formula, symmetry, system, theory, remark, result
monoclinic Mg2PbGeO4, Cm, -, HSE06@PBE, -, calculated smallest direct gap 2.573 eV
tetragonal GdYIn2Al4, P4/mmm, -, LDA+U, -, density of states within about 0.2 eV of the Fermi level 0.413 states/eV per atom; spin polarisation near the Fermi level -4.73 %; largest spin moment on one atom 6.939 μB
triclinic CdSnGe2P3As, P1, -, HSE06, doubtful: it includes the strain energy of another functional's geometry, formation energy 0.0 eV/atom
YbPt5, P6/mmm, -, PBEsol, -, volume 18 Å³/atom
monoclinic MnPtS4, C2/m, -, HSE06, doubtful: the gap is so narrow that the bands may be crossed or inverted, calculated band gap 0.1 eV
tetragonal Sr2Pd3AuBi4, P-4m2, -, LDA, doubtful: it includes the strain energy of another functional's geometry, formation energy -0.5 eV/atom
tetragonal Al2Zr2TeSe, P4mm, -1% biaxial strain in the (110) plane, PET-OMat-S (machine-learned potential), -, "energy relative to the unstrained cell 0.531 meV/atom; mean in-plane stress, positive in tension -0.413 GPa"
tetragonal YPt5As, P4/mmm, -, WC, doubtful: it includes the strain energy of another functional's geometry, formation energy -0.7 eV/atom
palmierite-type K2PbMo2O8, -, on the lattice of Tl2PbMo2O8, r2SCAN, -, mean distance to the nearest neighbour 1.973 Å; mean distance from the K site to its 4 nearest neighbours 2.810 Å
trigonal InGaWO6, P-31c, -1% uniaxial strain along [0001], PET-MAD-S 1.6 (machine-learned potential), -, volume 11 Å³/atom
triclinic tetrathiafulvalene (C6H4S4), -, -, HSE06+D3(BJ), doubtful: the cell isn't fully relaxed, calculated smallest direct gap 2.671 eV
rhombohedral TiNb2Ru4Al, R-3m, +2% biaxial strain in the (0001) plane, r2SCAN, -, calculated band gap 0.0 eV
monoclinic PdPt2Ni4, C2/m, -, PET-OMat-S (machine-learned potential), -, formation energy 0.0 eV/atom
trigonal Hg3ZnS2Te2, P3m1, -2.4% biaxial strain in the (0001) plane, PBEsol, -, "energy relative to the unstrained cell 9.205 meV/atom; mean in-plane stress, positive in tension -2.147 GPa"
tetragonal CoAg5, P4/mmm, -, EAM (force field), without LO-TO splitting, highest zone-center phonon 216 cm-1
trigonal TlNiGaF6, P312, -, PBEsol, -, formation energy -2.1 eV/atom